Calculations on the point defect Ca_Ga in GaN (charge +1, spin 1, about Cs symmetry, nucleus: Ga with 4 N at 1.91 to 1.98 Å, 1.98 Å from the atom with the most spin, mean of 2 alike) with HSE06 (remark: the isotropic part lacks core polarization) yield an isotropic ⁶⁹Ga hyperfine coupling a of -42.9 MHz and an axial ⁶⁹Ga hyperfine coupling b (A∥ = a + 2b) of 0.93 MHz.